V7Si (I4/mmm, no. 139), (100)-oriented surface, 10.5 Å film by r2SCAN meta-GGA → surface energy 2.62 J/m²
Ca3Ni4In4 (I-43m, no. 217), (001)-oriented surface, 7.7 Å film by HSE06 hybrid DFT → density of states within about 0.2 eV of the Fermi level 0.462 states/eV per atom
LaCrF6 (Fm-3m) by PBEsol+DMFT → largest lasting moment of a d shell in the paramagnet 2.932 μB, largest instantaneous moment of a d shell 3.015 μB
Sr2Cu2Zn (Immm), (100) surface, 4.2 Å film by r2SCAN meta-GGA → surface energy 0.64 J/m²